| formula | space group | case | functional | remark | formation energy [eV] |
|---|---|---|---|---|---|
| Mg3Y3Au2Cu | P31m | neutral Cu-on-Mg antisite, 27-atom cell, from the pure elements | SOGGA11 | doubtful: it includes the strain energy of another functional's geometry | 0.13 |
| Ca2Pd4AlGe3 | P-4m2, #115 | neutral V_Pd (site 3 of 3), pure-element reservoirs, 30-atom supercell | rev-vdW-DF2 | doubtful: it includes the strain energy of another functional's geometry | 1.49 |
| HfZr4Se7Te3 | P3m1 | neutral Hf-on-Zr antisite (site 2 of 4), 45-atom cell, from the pure elements | r²SCAN+D3(BJ)+SOC | doubtful: it includes the strain energy of another functional's geometry | 0.15 |
| Hg2Zn2STe3 | Cm, #8 | neutral V_Zn (next to 4 Te), pure-element reservoirs, 32-atom supercell | HSE06 | doubtful: it includes the strain energy of another functional's geometry | 2.96 |
| Sb3Se4 | - | neutral Se vacancy (6-fold site) in a sheet, 28-atom cell, Sb-rich | BEEF-vdW | doubtful: it includes the strain energy of another functional's geometry | -1.20 |
| Ga5AlP6 | Pmm2, #25 | neutral Al_P (site 2 of 4), pure-element reservoirs, 24-atom supercell | PBEsol | doubtful | 2.94 |
| Ru3PtNi3Ge4 | P3m1, #156 | neutral V_Ge (8-fold site), pure-element reservoirs, 33-atom supercell | PBEsol | - | 3.26 |
| TiNb3C3 | R3m, #160 | neutral N_i, pure-element reservoirs, 28-atom supercell | PBEsol | - | -3.19 |
| Ti2Co4Al3 | P-3m1, #164 | neutral V_Co (8-fold site), pure-element reservoirs, 36-atom supercell | r2SCAN | - | 1.39 |
| HfTiZnGa | I-4m2, #119 | neutral V_Hf, pure-element reservoirs, 32-atom supercell | HSE06 | doubtful: it includes the strain energy of another functional's geometry | 1.71 |
| Mg3HfCo8 | P3m1, #156 | neutral V_Co (site 1 of 4), pure-element reservoirs, 36-atom supercell | SevenNet-0 (machine-learned potential) | - | 1.13 |
| MgZr2Rh | P4mm, #99 | neutral V_Rh, pure-element reservoirs, 32-atom supercell | PBEsol | - | 2.09 |
| Zn4Se3Te | I-42m, #121 | neutral Se_Te, pure-element reservoirs, 32-atom supercell | LDA | doubtful: it includes the strain energy of another functional's geometry | -0.45 |
| GaAlBN3 | Cmc21, #36 | neutral Al_B, pure-element reservoirs, 24-atom supercell | PBEsol | - | -0.71 |
| Ga5AlAsSb5 | P3m1 | neutral Sb vacancy (site 4 of 5), 36-atom cell, from the pure elements | LDA | doubtful: it includes the strain energy of another functional's geometry | 3.51 |
| SrCa2Ir | Cmcm, #63 | neutral V_Ir, pure-element reservoirs, 24-atom supercell | LDA | doubtful: it includes the strain energy of another functional's geometry | 0.87 |
| InGaAl5P7 | R3m, #160 | neutral V_P (site 4 of 7), pure-element reservoirs, 42-atom supercell | r2SCAN | - | 4.75 |
| Pd3AgCu2 | P4/mmm | neutral Ag-on-Cu antisite, 24-atom cell, from the pure elements | r2SCAN | - | 0.52 |
| AuCu2GaTe4 | I-42m, #121 | neutral V_Te, pure-element reservoirs, 32-atom supercell | PBEsol | - | 1.75 |
| NbW3MoC5 | P3m1, #156 | neutral V_Mo, pure-element reservoirs, 40-atom supercell | PBEsol | - | 6.30 |
| Mg4La2IrCu | Amm2, #38 | neutral Ir_Mg (next to 1 Cu, 2 Ir, 5 La and 4 Mg), pure-element reservoirs, 24-atom supercell | r²SCAN+D3(BJ) | doubtful: it includes the strain energy of another functional's geometry | 0.33 |
| Hf9In2Al | P4/mmm, #123 | neutral V_In, pure-element reservoirs, 24-atom supercell | PET-OMAD-S (machine-learned potential) | - | 3.08 |
| Ir2PdSi2 | P4/mbm | neutral Ir vacancy, 40-atom cell, from the pure elements | r²SCAN-L | doubtful: it includes the strain energy of another functional's geometry | 0.92 |
| Bi3SbSTe5 | Cm, #8 | neutral Cu_i, pure-element reservoirs, 30-atom supercell | r²SCAN+D3(BJ) | - | 1.35 |
| La3Rh4Ga2 | C2/m, #12 | neutral La_i, pure-element reservoirs, 27-atom supercell | MACE-MPA-0 (machine-learned potential) | - | 1.75 |
| Pb7S5Se2 | I4/mmm, #139 | neutral V_S (site 1 of 3), pure-element reservoirs, 28-atom supercell | PET-MAD-S 1.6 (machine-learned potential) | - | 2.61 |
| Nb2Co12P7 | P-6, #174 | neutral V_P (next to 7 Co and 2 Nb), pure-element reservoirs, 42-atom supercell | PBEsol | - | 3.92 |
| La2ScPt3Si4 | P-4m2, #115 | neutral Pt_Si (site 2 of 3), pure-element reservoirs, 30-atom supercell | r²SCAN+SOC | doubtful: it includes the strain energy of another functional's geometry | 1.32 |
| Si4CGe3 | P-4m2 | neutral C vacancy, 64-atom cell, from the pure elements | optPBE-vdW | doubtful: it includes the strain energy of another functional's geometry | 0.18 |
| Ge3Si | Pmmn | neutral Ge vacancy (next to 3 Ge and 1 Si), 32-atom cell, Si-rich | r²SCAN+rVV10 | doubtful: it includes the strain energy of another functional's geometry | 3.37 |
| Mg2STe | R3m, #160 | neutral V_Mg (next to 3 S and 1 Te), pure-element reservoirs, 64-atom supercell | vdW-DF-cx | doubtful: it includes the strain energy of another functional's geometry | 4.13 |
| Ca2YAl9 | R-3m, #166 | neutral V_Al (site 1 of 3), pure-element reservoirs, 48-atom supercell | PBEsol | - | 1.44 |